Calculated properties

At the LDA level, Sc₂ZrPdPt₂ (#15) shows a density of states within about 0.4 eV of the Fermi level of 0.549 states/eV per atom.